Computed values

We ran transition-state theory on r²SCAN+rVV10 (no better than guessing on published processes) on the initial uptake of bis(acetylacetonato)dicarbonylruthenium with no inhibitor on bare TiN(100) versus amorphous SiO2 with 4.1 OH per nm² (precursor at 10 Pa) (remark: this method missed its lab check on sticking probabilities; first steps on ideal surfaces, not a film's selectivity; one patch of a glass that a learned potential made; the limits are for a further step that takes 1 s or no time; the slab has a lower form; this approach missed its lab check on selectivity; uptake on SiO2 is rough; uptake on TiN(100) may be too high) and found that its lower limit of log10 of the uptake rate on TiN(100) over that on SiO2 (150 °C) is 5.9 and its upper limit of log10 of the uptake rate on TiN(100) over that on SiO2 (150 °C) is 11.0.